{"formula": "CeNi5", "sg": "P6/mmm", "case": "at 12 GPa, started as P6/mmm", "xc": "r²SCAN", "mean density of states in a window of roughly ±0.4 eV centred on E_F [states/eV per atom]": 0.932, "spin polarisation near the Fermi level [%]": -39.11, "largest local spin magnetic moment μ_spin [Bohr magnetons]": 0.369}
{"formula": "Ta3Nb4Ru7", "sg": "P4mm", "case": "+0.75% biaxial strain in the (001) plane", "xc": "PBE", "mean density of states in a window of roughly ±0.4 eV centred on E_F [states/eV per atom]": 0.939, "mean in-plane stress σ_∥ (positive = tensile) [GPa]": 1.838}
{"formula": "Hf5NbC3N3", "sg": "P3m1", "case": "+1% biaxial strain in the (0001) plane", "xc": "rSCAN", "mean density of states in a window of roughly ±0.4 eV centred on E_F [states/eV per atom]": 0.247}
{"formula": "HfMoS5", "sg": "Pmn2_1", "xc": "PBEsol", "mean density of states in a window of roughly ±0.4 eV centred on E_F [states/eV per atom]": 0.434}
{"formula": "Ti2PtNiSi2", "sg": "P2_1/m", "case": "+3.38% shear strain between [100] and [010]", "xc": "PBEsol", "remark": "doubtful: the average over energy may be far from the value at the Fermi level itself, and can even change the other way", "mean density of states in a window of roughly ±0.4 eV centred on E_F [states/eV per atom]": 0.517}
{"formula": "LiFe6Ge3Si", "sg": "R3m", "xc": "PBEsol", "mean density of states in a window of roughly ±0.4 eV centred on E_F [states/eV per atom]": 0.759, "spin polarisation near the Fermi level [%]": -38.49, "largest local spin magnetic moment μ_spin [Bohr magnetons]": 1.879}
{"formula": "Mo3SnSe8", "sg": "P-6m2", "case": "on the lattice of Mo3SnS8", "xc": "r²SCAN", "mean density of states in a window of roughly ±0.4 eV centred on E_F [states/eV per atom]": 0.186}
{"formula": "MnFe2CoB2", "sg": "Cmm2", "xc": "PBEsol", "mean density of states in a window of roughly ±0.4 eV centred on E_F [states/eV per atom]": 0.935, "spin polarisation near the Fermi level [%]": 0.04, "largest local spin magnetic moment μ_spin [Bohr magnetons]": 1.430}
{"formula": "NiO", "case": "2D sheet", "xc": "LDA", "mean density of states in a window of roughly ±0.4 eV centred on E_F [states/eV per atom]": 1.067, "spin polarisation near the Fermi level [%]": -29.38, "largest local spin magnetic moment μ_spin [Bohr magnetons]": 0.606, "largest normal-mode wavenumber at the simulation cell's Brillouin-zone center [cm-1]": 629.2}
{"formula": "ordered TaReSe0.5Te3.5", "sg": "P3m1", "case": "at 3 GPa", "xc": "rVV10", "mean density of states in a window of roughly ±0.4 eV centred on E_F [states/eV per atom]": 0.757}
{"formula": "WVO4", "sg": "Cmmm", "xc": "PBE", "mean density of states in a window of roughly ±0.4 eV centred on E_F [states/eV per atom]": 0.532, "largest local spin magnetic moment μ_spin [Bohr magnetons]": 0.989}
{"formula": "Zr2WSiO8", "sg": "R3m", "case": "+2.25% uniaxial strain along [0001]", "xc": "r²SCAN", "remark": "doubtful: the average over energy may be far from the value at the Fermi level itself, and can even change the other way", "mean density of states in a window of roughly ±0.4 eV centred on E_F [states/eV per atom]": 0.337}
{"formula": "TaWSe4", "sg": "C2/m", "xc": "optB88-vdW", "remark": "doubtful", "mean density of states in a window of roughly ±0.4 eV centred on E_F [states/eV per atom]": 0.456}
{"formula": "ZrRu2", "sg": "P6_3/mmc", "xc": "PBEsol", "mean density of states in a window of roughly ±0.4 eV centred on E_F [states/eV per atom]": 1.010}
{"formula": "HfNb3O8", "sg": "Immm", "case": "-2.4% biaxial strain in the (001) plane", "xc": "r²SCAN", "mean density of states in a window of roughly ±0.4 eV centred on E_F [states/eV per atom]": 0.351, "strain energy [meV per atom]": 28.08, "mean in-plane stress σ_∥ (positive = tensile) [GPa]": -16.47}
{"formula": "InVTe4", "sg": "P-6m2", "case": "spins alternating (10-10) planes", "xc": "PBE+D3(BJ)", "mean density of states in a window of roughly ±0.4 eV centred on E_F [states/eV per atom]": 0.751, "largest local spin magnetic moment μ_spin [Bohr magnetons]": 0.985, "ΔE with respect to the FM-initialized state [meV per V atom]": 0.69}